{"compound": "hexagonal HfCuGa", "space_group": "P6_3mc", "method": "r²SCAN", "Hf 5d PDOS per atom integrated over occupied states": 3.1, "Hf 5d-band center vs. EF (occupied states) [eV]": -2.46, "Cu 3d PDOS per atom integrated over occupied states": 9.6, "Cu 3d-band center vs. EF (occupied states) [eV]": -3.68, "Ga 4s PDOS per atom integrated over occupied states": 1.2, "Ga 4s-band center vs. EF (occupied states) [eV]": -7.06}
{"compound": "Y6IrSn2", "space_group": "P-62m", "method": "r²SCAN", "Y 4d PDOS per atom integrated over occupied states": 2.0, "Y 4d-band center vs. EF (occupied states) [eV]": -1.71, "Ir 5d PDOS per atom integrated over occupied states": 8.0, "Ir 5d-band center vs. EF (occupied states) [eV]": -2.67, "Sn 5s PDOS per atom integrated over occupied states": 1.4, "Sn 5s-band center vs. EF (occupied states) [eV]": -7.45}
{"compound": "Zr3InC2 MAX phase", "method": "r²SCAN", "Zr 4d PDOS per atom integrated over occupied states": 2.8, "In 5s PDOS per atom integrated over occupied states": 1.2, "In 5s-band center vs. EF (occupied states) [eV]": -5.15, "In 5p PDOS per atom integrated over occupied states": 2.2, "In 5p-band center vs. EF (occupied states) [eV]": -2.14, "C 2p PDOS per atom integrated over occupied states": 3.3}
{"compound": "tetragonal Al4Si", "space_group": "I4/m", "method": "r²SCAN", "Al 3p PDOS per atom integrated over occupied states": 2.0, "Al 3p-band center vs. EF (occupied states) [eV]": -4.92, "Si 3p PDOS per atom integrated over occupied states": 2.6, "Si 3p-band center vs. EF (occupied states) [eV]": -4.51}
{"compound": "ScPt2Cu", "space_group": "I4/mmm", "method": "r²SCAN", "Sc 3d PDOS per atom integrated over occupied states": 1.9, "Sc 3d-band center vs. EF (occupied states) [eV]": -3.03, "Pt 5d PDOS per atom integrated over occupied states": 9.0, "Pt 5d-band center vs. EF (occupied states) [eV]": -3.37, "Cu 3d PDOS per atom integrated over occupied states": 9.7, "Cu 3d-band center vs. EF (occupied states) [eV]": -2.59}
{"compound": "tetragonal CoFeRhS4", "space_group": "P4_122", "method": "r²SCAN", "Co 3d PDOS per atom integrated over occupied states": 7.5, "Co 3d-band center vs. EF (occupied states) [eV]": -2.61, "Fe 3d PDOS per atom integrated over occupied states": 6.1, "Fe 3d-band center vs. EF (occupied states) [eV]": -4.63, "Rh 4d PDOS per atom integrated over occupied states": 7.8, "Rh 4d-band center vs. EF (occupied states) [eV]": -2.93}
{"compound": "MnPd4Te", "space_group": "C2/m", "method": "r²SCAN", "Te 5p PDOS per atom integrated over occupied states": 4.0, "Te 5p-band center vs. EF (occupied states) [eV]": -5.34}
{"compound": "CsCl-type thorium monoarsenide", "method": "r²SCAN", "Th 6d PDOS per atom integrated over occupied states": 2.7, "Th 5f PDOS per atom integrated over occupied states": 0.5, "Th 5f-band center vs. EF (occupied states) [eV]": -1.93, "As 4s PDOS per atom integrated over occupied states": 1.5, "As 4s-band center vs. EF (occupied states) [eV]": -10.69, "As 4p PDOS per atom integrated over occupied states": 3.6}